Calculated properties

* wurtzite AlN (space group P63mc), Ge on Al's site next to Li on Al's site, in its lowest form at each charge: DFT-HSE06 (remark: not checked against measurements) defect relaxation volume for q = 0 3.6 Å3, formation energy sensitivity to equibiaxial tensile strain in the (001) plane for the defect with charge 0, ∂E_form/∂ε -108 meV/%, dE_f/dε for uniaxial stress ∥ [100] (ε > 0 in tension, q = 0, min. over orientations) -40 meV/%, dE_f/dε for uniaxial stress ∥ [100] (ε > 0 in tension, q = 0, max. over orientations) -38 meV/%
* encounter complex for gas-phase conversion of WH(O)2Cl and BH3 into WH2(O)2 and BH2Cl by ligand exchange, spin-zero state: ωB97M-V//ωB97X-D3(BJ) (remark: not checked against measurements) relative enthalpy at 298 K (vs. separated reactants) -124.7 kJ mol⁻¹